Simulation summary

When a surface W atom (bonded to 10 W, and to O of the adsorbate; 0.1 Å above the adsorbate-free surface's top heavy atom) beside reacted AlMe2(OiPr) (split into C4H10AlO (on W) and CH3 (on W)) on bare W(110) (coverage 0.88 per nm²) is calculated with r²SCAN on r²SCAN+rVV10 geometries (remark: other products may be lower), the Bader effective charge of tungsten in the ground state is 0.29 e and the W Bader charge (core-hole state, incl. hole charge) is -0.30 e. When the W interstitial (W_i) in NbN [P-6m2] is calculated with DFT-r2SCAN, the W Bader charge is 0.89 e, the local magnetic moment on W is 0.0 Bohr magnetons, the Ω_rel is 32.2 Å3, the shortest tungsten-nitrogen distance is 1.97 Å and the shortest tungsten-niobium distance is 2.46 Å. We ran r²SCAN+rVV10 on one W atom on free-standing graphene with a divacancy whose 4 rim atoms each carry one H (where it lands) and found that its net Bader charge of W is 0.67 e, its atomic moment of tungsten by Hirshfeld analysis is 3.81 Bohr magnetons, its total magnetic moment is 4 Bohr magnetons and its distance of closest approach between W and C atoms is 2.26 Å. We ran DFT-r2SCAN on W on Ru's site in Ru [P63/mmc] and found that its W Bader charge is 0.90 e, its local magnetic moment on W is 0.0 Bohr magnetons, its Ω_rel is 2.3 Å3 and its shortest tungsten-ruthenium distance is 2.65 Å. When W migration by the vacancy mechanism in Ti3SiC2 [P63/mmc] (on Si's site, paired with a vacancy of Si) is calculated with DFT-r2SCAN, the q_Bader(W) at the transition state is -1.08 e, the transition-state tungsten magnetic moment is 0.0 Bohr magnetons, the relaxation volume ΔV_rel at the transition state is 2.5 Å3, the minimum W-Ti distance at the transition state is 2.47 Å and the minimum W-Si distance at the transition state is 2.53 Å. We ran DFT-r2SCAN on a W atom (bonded to 1 O at 2.41 Å, 8 W at 2.57 to 3.22 Å and 1 Al at 2.69 Å; bonded to the added Al; in the electrode's outer plane) at Al on W's site (in the electrode's outer plane) in a stack of W(110)/m-HfO2(010)/W(110) stack with 5.6 extra O atoms per nm² (remark: one small model of the interface) and found that its Bader atomic charge Q_B(W) in the electronic ground state is -0.12 e. When Se-site P (P_Se) in 2H-WSe2 [P63/mmc] (2H polytype, experimental lattice constants, charge state -1) is calculated with DFT-r2SCAN, the q_Bader(W) averaged over 3 atoms 2.4 Å from the defect center is 1.04 e, the q_Bader(Se) averaged over 7 atoms 3.3 Å from the defect center is -0.55 e, the q_Bader(Se) averaged over 3 atoms 3.7 Å from the defect center is -0.53 e, the q_Bader(W) averaged over 2 atoms 4.1 Å from the defect center is 1.08 e and the q_Bader(Se) averaged over 4 atoms 4.6 Å from the defect center is -0.56 e. When S-site Cl (Cl_S) in tungstenite (WS2) [P63/mmc] (2H polytype, experimental lattice constants, charge state +1) is calculated with DFT-r2SCAN, the q_Bader(W) averaged over 3 atoms 2.5 Å from the defect center is 1.35 e, the q_Bader(S) averaged over 7 atoms 3.2 Å from the defect center is -0.67 e, the q_Bader(S) averaged over 3 atoms 3.5 Å from the defect center is -0.69 e, the q_Bader(W) averaged over 2 atoms 4.0 Å from the defect center is 1.36 e and the q_Bader(S) averaged over 4 atoms 4.5 Å from the defect center is -0.65 e. We ran r²SCAN on r²SCAN+rVV10 geometries on a W atom (in F5W; bonded to 5 F, and to O of the surface) of reacted WF6 (split into F5W (on O) and F (on Si)) on amorphous SiO2 with 4.1 OH per nm² (coverage 0.69 per nm²) (remark: one small patch, and a learned potential made the glass; the surface is metastable, as it has a lower form; other products may be lower; less sure, as electrons probably drifted into a level that the hole pulls down) and found that its W Bader charge (core-hole state, incl. hole charge) is 3.24 e and its adsorbate Bader electron gain in the core-hole state (overstates charge transfer) is 0.43. We ran DFT-r2SCAN on W migration by the vacancy mechanism in TaSi2 [P6222] (on Ta's site, paired with a vacancy of Ta) and found that its q_Bader(W) at the transition state is 0.23 e, its transition-state tungsten magnetic moment is 0.0 Bohr magnetons, its relaxation volume ΔV_rel at the transition state is -1.9 Å3 and its minimum W-Si distance at the transition state is 2.43 Å. When vacancy-assisted W migration in MoN [Pnma] (Mo-site substitution plus Mo vacancy, b < c < a cell convention) is calculated with DFT-r2SCAN, the Q_Bader(W), lowest-energy state is 1.86 e, the W magnetic moment in the lowest-energy configuration is 0.0 Bohr magnetons, the relaxation volume Ω_rel of the lowest-energy state is -4.9 Å3, the shortest W-N distance in the lowest-energy state is 2.12 Å and the shortest W-Mo distance in the lowest-energy state is 2.59 Å. We ran DFT-r2SCAN on Ti-site W (W_Ti) in TiC [Fm-3m] and found that its W Bader charge is 1.87 e, its local magnetic moment on W is 0.0 Bohr magnetons, its Ω_rel is -0.3 Å3 and its shortest tungsten-carbon distance is 2.15 Å. We ran DFT-r2SCAN on vacancy-assisted W migration in Ta2N [P-31m] (replacing tantalum, with a tantalum-site vacancy as its partner) and found that its q_Bader(W) at the transition state is 0.12 e, its transition-state tungsten magnetic moment is 0.0 Bohr magnetons, its relaxation volume ΔV_rel at the transition state is -0.6 Å3, its minimum W-N distance at the transition state is 1.99 Å and its minimum W-Ta distance at the transition state is 2.55 Å. When a W atom (in F5W; bonded to 5 F, and to 2 O of the surface) of the adsorbed product of the step O-H* + WF6 → O-WF5* + HF on hydroxyl-terminated wurtzite ZnO(0001) with bridging OH at a surface density of 5.6 nm⁻² (adsorbed at a surface density of 0.92 × 10¹⁴ per cm²) is calculated with r²SCAN on r²SCAN+rVV10 geometries (remark: the slab has an unscreened polarization field; the product may have lower forms), the Bader effective charge of tungsten in the ground state is 3.28 e. When a surface W atom (bonded to 2 N; 0.4 Å below the surface's top heavy atom; one of 8 alike) of bare tetragonal W2N(001), of the β-Mo2N type is calculated with r²SCAN on r²SCAN+rVV10 geometries (remark: the surface is metastable, as it has a lower form), the Bader effective charge of tungsten in the ground state is 0.65 e and the W Bader charge (core-hole state, incl. hole charge) is 0.16 e. When one tungsten atom on an unsupported GaSe monolayer with one selenium vacancy on the upper side (as adsorbed, incident from above) is calculated with r²SCAN+rVV10, the net Bader charge of W is 0.43 e, the atomic moment of tungsten by Hirshfeld analysis is 1.81 Bohr magnetons, the total magnetic moment is 2 Bohr magnetons, the distance of closest approach between W and Ga atoms is 2.48 Å and the distance of closest approach between W and Se atoms is 2.73 Å.